Rh4Si3P [R3]
functional: r²SCAN
E_f: -0.65 eV atom⁻¹

Sr2GaNbO6 [I4/m]
functional: HSE06
mean atomic volume: 12.2 Å^3/atom

NbMo2N [P4/nmm]
functional: r²SCAN
net magnetization: 0.00 μB per atom

ScHf3Cd4 [I4/mmm]
functional: r²SCAN
crystal density: 10.17 g cm⁻³
E_coh per atom: 3.46 eV atom⁻¹
Fermi-level density of states: 0.536 per eV per atom

Ta2NbAlB8 [P6/mmm]
functional: r²SCAN
E_f: -0.54 eV atom⁻¹

LiMgGa [Pnma]
functional: r²SCAN
mean atomic volume: 17.5 Å^3/atom

Ba2H2S [P-3m1]
functional: LDA
absorption length at 30.4 nm (TDDFT): 82.3 nm
absorption length at 58.4 nm (TDDFT): 7.5 nm
TDDFT reflectance at 30.4 nm: 0.41 %
TDDFT reflectance at 58.4 nm: 9.4 %
ratio of the absorption depth at 30.4 nm to that at 58.4 nm: 10.9

Ni3InC [Pm-3m], wavelength: 633, thickness: 10
functional: PBEsol
lowest principal plasma energy: 3.91 eV
second-highest principal plasma energy divided by the highest: 1
reflectance at 633 nm: 43 %
LSPR quality factor −ε′/ε″ (λ = 633 nm): 0.00
L*: 69
color coordinate a*: 5

PrW4C4 [I4/m]
functional: r²SCAN
crystal density: 13.11 g cm⁻³
Fermi-level density of states: 0.472 per eV per atom

BaHfTeSe2 [Pnma]
functional: r2SCAN+rVV10
remark: without LO-TO splitting
maximum zone-center phonon frequency (no LO-TO splitting): 245 cm-1

In3Te2Se [C2/m]
functional: r²SCAN
E_f: -0.50 eV atom⁻¹

Sc3Ga3Al2O12 [Ia-3d]
functional: PBEsol, of the electrons alone, at long wavelengths
index of refraction (n): 2.081
birefringence: 0.000

BaMgZnSn2 [P4/nmm]
functional: r2SCAN+rVV10
crystal density: 5.74 g cm⁻³
ΔE vs. competing phases: -17 meV atom⁻¹
E_coh per atom: 3.09 eV atom⁻¹
Fermi-level density of states: 0.24 per eV per atom

Nb2O3BrCl3 [Pna2_1], spin polarization neglected
functional: r²SCAN
crystal density: 3.10 g cm⁻³
E_coh per atom: 5.06 eV atom⁻¹

SbTeI [C2/m]
functional: an independent-particle absorption spectrum (r2SCAN, shifted to HSE06's gap)
remark: by direct transitions alone, 0.42 eV above the indirect gap
threshold energy hν for an absorption coefficient of 1 per micron: 1.61 eV

H3AsO3 [R-3]
functional: r2SCAN+rVV10
E_f: -1.11 eV atom⁻¹

Li2BeSe2 [I-42d]
functional: r2SCAN+rVV10
net magnetization: 0.00 μB per atom

BiSb [Fm-3m]
functional: r2SCAN+rVV10
net magnetization: 0.00 μB per atom

Ba2TiNbO5S [P4mm]
functional: r²SCAN
E_f: -2.96 eV atom⁻¹

Na3SbS3 [P2_13]
functional: r²SCAN
electron effective mass m*: 1.18 m₀

LiMgSn4 [I4/mcm]
functional: r²SCAN
net magnetization: 0.00 μB per atom

Sr2Bi2ICl [P21/m]
functional: rev-vdW-DF2
net magnetization: 0.00 μB per atom

PrPd2In [P63/mmc]
functional: r2SCAN+rVV10
spin polarization of the current (negative for minority spin): 0.0 %
square root of the Fermi-surface average of v_F²: 6.01 10⁵ m/s
minimum plasma energy ħω_p over all directions: 3.85 eV
resistivity scaling figure of merit ρ_0 × λ: 13.7 10⁻¹⁶ Ω m²
ρλ along the best axis: 11.9 10⁻¹⁶ Ω m²
resistivity times electron mean free path along the axis where the product is largest: 19.7 10⁻¹⁶ Ω m²

Sr2SnTe3 [Imm2]
functional: r²SCAN
net magnetization: 0.00 μB per atom